DFT results

formula	space group	case	functional	result
Bi3Te	P-3m1	-	r2SCAN+rVV10	volume 34.1 Å3/atom
La3ZnTiS7	P63	-	DFT (r2SCAN)	formation energy per atom -2.04 eV per atom
B9C7N8	R3m	-	DFT (r2SCAN)	bulk elastic modulus 130 GPa
monoclinic O3W	P21/c	(100) surface plane	r2SCAN+U	surface formation energy 0.92 J m-2